Calculated properties

LDA predicts that a NaIBr₂(112̄0) slab in P6₃/mmc (11.5 Å thick) has a calculated minimum direct band gap of 1.103 eV.
B3PW91 predicts that Sb substituting for P (site 3 of 3) in In5AlP3As3 in P1 (1 in 6) has a calculated maximum bandgap in the neighbourhood of the Fermi energy of 1.220 eV and a calculated electronic gap between occupied and empty levels of 1.220 eV.
SevenNet-l3i5 (machine-learned potential) predicts that Mo₃As₂P in R32 has an E_form of -0.4 eV atom⁻¹.
PBEsol gives CaZnSiGeN₄ in I4̄ (remark: doubtful) a hole effective mass m_h* harmonically averaged over directions of 1.781 m_e.
PBEsol gives Nb₄GaC₃ in P6₃/mmc a N(E) within ~0.4 eV of E_F of 0.294 states/eV per atom, a G_VRH of 153.0 GPa, a VRH-averaged elastic modulus E of 377.2 GPa, a C11 of 448.8 GPa, a C12 of 139.1 GPa and a C13 of 147.9 GPa.
PBEsol gives a neutral missing selenium atom (next to 6 Pb) in MgPb₅S₂Se₄ in P1̄ (supercell of 36 atoms) a mean radial shift ⟨Δr⟩ of the defect's first neighbours (negative if inward) of -0.101 angstrom and a largest displacement of a host atom of 0.245 angstrom.
SG4 predicts that a copper-for-zinc substitution in B2 ZrZn (1 out of 16) (remark: doubtful: it includes the strain energy of another functional's geometry) has an energy of substitution of 0.5 eV.
r²SCAN gives a silicon-for-aluminum substitution (6-fold site) in Ba₃Mg₂Al₇ in R3̄m (1 out of 28) (remark: doubtful) an energy of substitution of 0.1 eV.
PBEsol gives a scandium-for-hafnium substitution in HfTaV₂Ge₂ in P4mm (1 out of 4) a N(E) within ~0.4 eV of E_F of 0.474 states/eV per atom.
MACE-MPA-0 (machine-learned potential) predicts that the (010) surface of Y2FeNiGe4 in Amm2 (6.1 Å film) (remark: doubtful: the cells may differ in a second way, such as a distortion that only some of them made, so their differences needn't come from the stated change) has a surface energy of 1.2 J/m2.
MACE-MPA-0 (machine-learned potential) gives an aluminum-for-cobalt substitution in Zr₄CoP in P4/mcc (1 out of 4) an energy of substitution of -0.2 eV.
r²SCAN+rVV10 predicts that an oxygen-for-fluorine substitution (5-fold site) in CsAgF₃ in I4/mcm (16.7% O-doped) has a N(E) within ~0.4 eV of E_F of 0.611 states/eV per atom.
SevenNet-0 (machine-learned potential) gives a neutral Zn vacancy (6-fold site) in Sr3Zn8Ga3 in P-1 (28-atom cell, from the pure elements) a formation energy of 0.6 eV.
SCAN+rVV10 predicts that a MgCN₂(112̄0) slab in P6₃/mmc (8.1 Å thick) has an ionisation energy of 5.4 eV.
DD-r²SCANH predicts that a neutral missing phosphorus atom (next to 1 Al, 2 Ga and 1 In) in InGaAlP₃ in P2₁ (supercell of 24 atoms) (remark: doubtful) has a net μ_spin per cell of 0.500 μ_B and a maximum spin magnetic moment on a single atom of 0.087 μ_B.
SCAN+rVV10 gives neutral interstitial helium in Y₂RhAl₈ in P4/mmm (33 atoms per supercell, pure elements as reference) (remark: doubtful: it includes the strain energy of another functional's geometry) a formation energy of 1.4 eV.